First-principles data

compound; symmetry; system; theory; remark; result
Si; Fd-3m; Ga on Si's site at the Frank partial of vacancy type, Burgers vector 1/3⟨111⟩, line along ⟨110⟩, fault plane (111), core structure: 5/7 ring, with every atom fourfold, one defect per 15.4 Å of line; HSE06 on r²SCAN geometries; not checked against measurements; "most stable charge state at the dislocation core with the Fermi level at mid-gap -1 e; lowest-formation-energy charge state in the bulk crystal, E_F at midgap -1 e; (+1/0) transition level above the bulk valence band maximum for the defect at the dislocation core 0.49 eV; (0/-1) transition level above the bulk valence band maximum for the defect at the dislocation core 0.56 eV"
InP; F-43m; P-core undissociated 60° dislocation with Cu on the In site,, Burgers vector 1/2⟨110⟩, line along ⟨110⟩, glide plane (111), core structure: glide set, with a 5/7 ring and a single period, one defect per 16.7 Å of line; HSE06 on r²SCAN geometries; not checked against measurements; "stable q (core site, E_F 63% of the way from VBM to CBM) 2 e; ground-state charge of the defect in bulk material away from the dislocation, Fermi level 63% of the gap above the valence band edge -2 e; charge transition level ε(0/-1) in the bulk, relative to the VBM 0.21 eV; charge transition level ε(-1/-2) in the bulk, relative to the VBM 0.65 eV"
an extra Zr atom in amorphous HfO2; -; Fermi level at mid-gap; DD-PBE0 on r²SCAN geometries; "not checked against measurements; a learned potential made the glass"; stable charge state q 4 e
W_i in amorphous Si3N4; -; electron chemical potential at midgap; r²SCAN+rVV10 on r²SCAN geometries; "not checked against measurements; a learned potential made the glass; no lower charge was tried; the guest binds to a flaw of the glass in some cells"; stable charge state q 0.00 e